We ran DFT-HSE06 on the neutral point defect Cu_Ga in LaCuZnGa2 (I-4m2, tetragonal) (supercell of 25 atoms) and found that its density of electronic states g(E) within roughly 0.4 eV on either side of the Fermi level is 0.392 states/eV per atom.
We ran DFT-PBEsol on the point defect Ti_Sn in L12 Ni3Sn (Pm-3m, cubic) (12.5% Ti-doped) and found that its density of electronic states g(E) within roughly 0.4 eV on either side of the Fermi level is 0.789 states/eV per atom.
We ran DFT-PBEsol on Y3MnAu5 (R-3, rhombohedral) and found that its density of electronic states g(E) within roughly 0.4 eV on either side of the Fermi level is 0.612 states/eV per atom, its spin polarization P close to the Fermi level is -9.51 % and its largest atomic spin magnetic moment is 3.914 μB.
We ran r2SCAN+rVV10 on the neutral point defect H_i in Hf6NiSe2 (P31m, trigonal) (supercell of 27 atoms) and found that its density of electronic states g(E) within roughly 0.4 eV on either side of the Fermi level is 0.539 states/eV per atom.
We ran r2SCAN+rVV10 on FeSb2O6 (P42/mnm, tetragonal) and found that its density of electronic states g(E) within roughly 0.4 eV on either side of the Fermi level is 0.147 states/eV per atom, its spin polarization P close to the Fermi level is -81.86 % and its largest atomic spin magnetic moment is 3.668 μB.
We ran TM on the neutral point defect Va_La (16-fold site) in La4SbN2 (P21/m, monoclinic) (supercell of 28 atoms) and found that its density of electronic states g(E) within roughly 0.4 eV on either side of the Fermi level is 0.596 states/eV per atom.
When the neutral point defect Sb_Cu in cuprous hexafluoroantimonate (R-3, rhombohedral) (supercell of 32 atoms) is calculated with EV93, the density of electronic states g(E) within roughly 0.4 eV on either side of the Fermi level is 0.153 states/eV per atom, the total spin magnetic moment of the cell is 3.257 μB and the largest atomic spin magnetic moment is 0.692 μB.
We ran DFT-r2SCAN on Sn substituting for Hf in HfTa5N6 (P-3m1) (1 in 4) and found that its density of electronic states g(E) within roughly 0.4 eV on either side of the Fermi level is 0.293 states/eV per atom.
When the neutral point defect Va_Nb (6-fold site) in Nb4InC2O (P-6m2, hexagonal) (supercell of 32 atoms) is calculated with DFT-PBEsol (remark: doubtful: the average over energy may be far from the value at the Fermi level itself, and can even change the other way), the density of electronic states g(E) within roughly 0.4 eV on either side of the Fermi level is 0.396 states/eV per atom.
When the point defect Pd_Hf in rock salt hafnium monocarbide (6.25% Pd-doped) is calculated with DFT-HSE06, the density of electronic states g(E) within roughly 0.4 eV on either side of the Fermi level is 0.091 states/eV per atom.
We ran DFT-PBEsol on Mn2CoCuZn4 (Pmmm) and found that its density of electronic states g(E) within roughly 0.4 eV on either side of the Fermi level is 0.586 states/eV per atom, its spin polarization P close to the Fermi level is -40.57 % and its largest atomic spin magnetic moment is 3.003 μB.
We ran r2SCAN+SOC on the point defect Sn_Ge (site 2 of 3) in LaYRh2Ge4 (C2/m, monoclinic) (1 in every 16 substituted) and found that its density of electronic states g(E) within roughly 0.4 eV on either side of the Fermi level is 0.394 states/eV per atom.
We ran DFT-PBEsol on RuNi3Si4 (R3, rhombohedral) and found that its density of electronic states g(E) within roughly 0.4 eV on either side of the Fermi level is 0.306 states/eV per atom.
When a neutral Au vacancy (site 2 of 2) in Au2Ag (Pnma) (24-atom cell) is calculated with DFT-PBEsol, the density of electronic states g(E) within roughly 0.4 eV on either side of the Fermi level is 0.268 states/eV per atom.
We ran AM05 on MnFePd4Al8 (P2/m, monoclinic) and found that its density of electronic states g(E) within roughly 0.4 eV on either side of the Fermi level is 0.469 states/eV per atom, its spin polarization P close to the Fermi level is -39.75 % and its largest atomic spin magnetic moment is 2.627 μB.
When the point defect Zn_Ga (10-fold site) in CaAg6Ga4 (P-6m2, hexagonal) (25% Zn-doped) is calculated with PBEsol+D3(BJ), the density of electronic states g(E) within roughly 0.4 eV on either side of the Fermi level is 0.356 states/eV per atom.
We ran DFT-HSE06 on the neutral point defect Va_Al (5-fold site) in BaAuAl6 (P4/mmm, tetragonal) (supercell of 32 atoms) and found that its density of electronic states g(E) within roughly 0.4 eV on either side of the Fermi level is 0.240 states/eV per atom.
When the point defect Hf_Sc (site 1 of 3) in Sc3MnS6 (R3, rhombohedral) (1 in every 9 substituted) is calculated with DFT-HSE06 (remark: doubtful: the average over energy may be far from the value at the Fermi level itself, and can even change the other way), the density of electronic states g(E) within roughly 0.4 eV on either side of the Fermi level is 0.198 states/eV per atom.
When P substituting for Se (site 2 of 2) in Y5SbSe4 (C2/m) (1 in 20) is calculated with DFT-HSE06, the density of electronic states g(E) within roughly 0.4 eV on either side of the Fermi level is 0.407 states/eV per atom.
We ran DFT-HSE06 on the neutral point defect In_Pt (next to 1 Hf, 3 In, 4 Pt and 3 Sc) in ScHfPt4In2 (P-6m2, hexagonal) (supercell of 32 atoms) and found that its density of electronic states g(E) within roughly 0.4 eV on either side of the Fermi level is 0.360 states/eV per atom.
When Cr substituting for Ta in rock-salt TaC (Fm-3m) (1 in 16) is calculated with DFT-HSE06, the density of electronic states g(E) within roughly 0.4 eV on either side of the Fermi level is 0.269 states/eV per atom, the spin polarization P close to the Fermi level is 0.44 % and the largest atomic spin magnetic moment is 2.461 μB.
We ran HISS on the point defect Na_Sr (site 2 of 2) in Sr2CuSi (R3m, rhombohedral) (1 in every 26 substituted) (remark: doubtful: the cell isn't fully relaxed) and found that its density of electronic states g(E) within roughly 0.4 eV on either side of the Fermi level is 0.498 states/eV per atom.
We ran DFT-HSE06 on Ca2Zn4AlGe3 (P-4m2, tetragonal) and found that its density of electronic states g(E) within roughly 0.4 eV on either side of the Fermi level is 0.162 states/eV per atom.
When ordered Hf0.5Zr0.5N (P321, trigonal) is calculated with DFT-PBEsol, the density of electronic states g(E) within roughly 0.4 eV on either side of the Fermi level is 0.549 states/eV per atom and the ΔE_mix vs. P-62m ZrN and P-62m HfN is 1.918 meV atom⁻¹.